{"formula": "RbKS", "sg": "P4/nmm", "xc": "RS-DDH", "calculated electronic band gap [eV]": 4.02}
{"formula": "Cd2HgZn2Se5", "sg": "R3m", "xc": "HSE06", "calculated electronic band gap [eV]": 1.05}
{"formula": "CaO2 (calcium dioxide)", "sg": "Cmcm", "case": "ε_biax = +3% in the (001) plane, all other strains zero", "xc": "HSE06", "calculated electronic band gap [eV]": 4.36}
{"formula": "antifluorite dipotassium monoxide", "xc": "HSE06", "calculated electronic band gap [eV]": 3.13}
{"formula": "Zn3In2O6", "sg": "R3m", "case": "ε_biax = +3% in the (0001) plane, all other strains zero", "xc": "r2SCAN0", "calculated electronic band gap [eV]": 3.20, "experiment": "unstrained Zn3In2O6 (lamellar, wurtzite-type ZnO slabs interspersed with InO3 lamella, R-3m): band gap = 2.6 eV"}
{"formula": "Mo4Cu", "sg": "I4/m", "case": "cell parameters taken from Mo4Ag", "xc": "HSE06", "calculated electronic band gap [eV]": 0.00}
{"formula": "KCd2InSe2S2", "sg": "Fmm2", "xc": "r2SCAN-L", "calculated electronic band gap [eV]": 1.17}
{"formula": "Co2C", "sg": "Pnnm", "case": "-2.25% biaxial strain in the (001) plane", "xc": "HSE06", "calculated electronic band gap [eV]": 0.00}